Calculated properties

TaNbMo2Se8 (tantalum niobium molybdenum selenide) in Cm, #8; MACE-MPA-0 (machine-learned potential) (remark: doubtful: it includes the strain energy of another functional's geometry); mixing enthalpy with respect to C2/m TaMoSe4 and C2/m NbMoSe4: 0.085 meV atom⁻¹